Computed values

HSE06 + SOC gives n-type carriers in Tl2PbZrSe4 (C2/c) a S at carrier concentration 1e+18 cm⁻³ and T = 600 K of -456 μV K⁻¹, a S at carrier concentration 1e+19 cm⁻³ and T = 600 K of -263 μV K⁻¹, a S at carrier concentration 1e+20 cm⁻³ and T = 600 K of -111 μV K⁻¹ and a S at carrier concentration 1e+21 cm⁻³ and T = 600 K of -39 μV K⁻¹.
r²SCAN + SOC predicts that n-type carriers in TbMoO4Cl (C2/m) has a S at carrier concentration 1e+18 cm⁻³ and T = 600 K of -632 μV K⁻¹, a S at carrier concentration 1e+19 cm⁻³ and T = 600 K of -434 μV K⁻¹, a S at carrier concentration 1e+20 cm⁻³ and T = 600 K of -241 μV K⁻¹ and a S at carrier concentration 1e+21 cm⁻³ and T = 600 K of -81 μV K⁻¹.
HSE06 + SOC predicts that electrons in Ta2W2O11 (R-3m) has a S at carrier concentration 1e+18 cm⁻³ and T = 600 K of -563 μV K⁻¹, a S at carrier concentration 1e+19 cm⁻³ and T = 600 K of -366 μV K⁻¹, a S at carrier concentration 1e+20 cm⁻³ and T = 600 K of -185 μV K⁻¹ and a S at carrier concentration 1e+21 cm⁻³ and T = 600 K of -86 μV K⁻¹.
HSE06 + SOC gives n-type carriers in BaLaAlO4 (P212121) a S at carrier concentration 1e+18 cm⁻³ and T = 600 K of -709 μV K⁻¹, a S at carrier concentration 1e+19 cm⁻³ and T = 600 K of -511 μV K⁻¹, a S at carrier concentration 1e+20 cm⁻³ and T = 600 K of -314 μV K⁻¹ and a S at carrier concentration 1e+21 cm⁻³ and T = 600 K of -135 μV K⁻¹.
r²SCAN + SOC gives n-type carriers in GaGeF5 (Immm) a S at carrier concentration 1e+18 cm⁻³ and T = 600 K of -637 μV K⁻¹, a S at carrier concentration 1e+19 cm⁻³ and T = 600 K of -439 μV K⁻¹, a S at carrier concentration 1e+20 cm⁻³ and T = 600 K of -247 μV K⁻¹ and a S at carrier concentration 1e+21 cm⁻³ and T = 600 K of -84 μV K⁻¹.
r²SCAN + SOC predicts that n-type carriers in β-tellurium trioxide has a S at carrier concentration 1e+18 cm⁻³ and T = 600 K of -507 μV K⁻¹, a S at carrier concentration 1e+19 cm⁻³ and T = 600 K of -311 μV K⁻¹ and a S at carrier concentration 1e+20 cm⁻³ and T = 600 K of -136 μV K⁻¹.
r²SCAN + SOC gives mobile holes (h⁺) in ZnBeO2 (I-42d) a S at carrier concentration 1e+18 cm⁻³ and T = 600 K of 798 μV K⁻¹, a S at carrier concentration 1e+19 cm⁻³ and T = 600 K of 600 μV K⁻¹, a S at carrier concentration 1e+20 cm⁻³ and T = 600 K of 405 μV K⁻¹ and a S at carrier concentration 1e+21 cm⁻³ and T = 600 K of 224 μV K⁻¹.
r²SCAN + SOC predicts that n-type carriers in hexagonal zirconium monoxide (P-62m) (remark: The undoped crystal's own electrons and holes change the coefficient by 10 μV/K or more up to 10²⁰ per cm³ at 300 K, up to 10²⁰ at 600 K and up to 10²⁰ at 900 K, and the second set's often at heavier doping and lower temperature too. Those values, of which some even have their sign reversed, hang on the overlap, and on giving electrons and holes the same relaxation time. r2SCAN can close a real gap. HSE06 gives these bands no gap) has a S at carrier concentration 1e+18 cm⁻³ and T = 600 K of 6 μV K⁻¹, a S at carrier concentration 1e+19 cm⁻³ and T = 600 K of 4 μV K⁻¹, a S at carrier concentration 1e+20 cm⁻³ and T = 600 K of -19 μV K⁻¹ and a S at carrier concentration 1e+21 cm⁻³ and T = 600 K of -70 μV K⁻¹.